Calculated properties

According to DFT-PBE, Pd1 Pt1 Si2 (P21/m) (under biaxial strain of -1% in the (010) plane) has a density of states within about 0.2 eV of the Fermi energy of 0.221 states/eV per atom.
According to DFT-r2SCAN, AuCu3-type ThSn3 (Pm-3m) (-3% (001) biaxial strain, out-of-plane dimension fixed) has a density of states within about 0.2 eV of the Fermi energy of 0.638 states/eV per atom, a mean Fermi velocity ⟨v_F⟩ of 6.261 10⁵ m/s, an elastic strain energy of 25.97 meV per atom and a mean in-plane stress (negative in compression) of -5.671 GPa.
Measurements on Al (cubic, Fm-3m) at ambient pressure find a melting point of 660 °C. At the DFT-r2SCAN level, aluminum (Fm-3m) (8 GPa) shows a density of states within about 0.2 eV of the Fermi energy of 0.326 states/eV per atom, a mean Fermi velocity ⟨v_F⟩ of 15.50 10⁵ m/s and a melting point of 1570 K.
At the PBEsol+U level, Fe2 O6 Pb1 Sn1 (P4/mmm) shows a density of states within about 0.2 eV of the Fermi energy of 0.340 states/eV per atom and a highest spin magnetic moment among all atomic sites of 4.083 μ_B.